Calculated properties

Compound; System; Theory; Remark; Result
θ-TaN(0001), with a full layer of NH in the places of the next N; "band of the bend of NH bonded to three Ta (the highest in wavenumber of 3 such; 3 modes per cell), cell area 0.9 nm²"; rev-vdW-DF2; "such values missed their lab check in r2SCAN+rVV10; an idealized termination"; harmonic band position averaged over modes with intensities as weights 770 cm⁻¹
Si0.5Ge0.5(100)-(2×1), with one H on each dimer atom; "etch step (*Ge)(*Si)GeF2 + HF(g) + H2O(g) → (*Si)GeF3 + *GeH + H2O(g) (HF breaking the Ge-Ge back bond, with H2O as the proton's relay; once the site has reacted with 1 HF), at the Ge that starts bonded to F at 1.75, F at 1.77, Si at 2.39 and Ge at 2.42 Å, whose 2.42 Å bond breaks, 1.22 nm² cell"; HSE06-D3(BJ)//r2SCAN+rVV10 with a ωB97M-V cluster correction; "r2SCAN+rVV10 missed its lab check on barriers; one random arrangement of the alloy"; "activation energy from the adsorbed state 1.97 eV; E_TS (relative to separated reactants) 1.08 eV; reverse barrier from the adsorbed products 1.44 eV"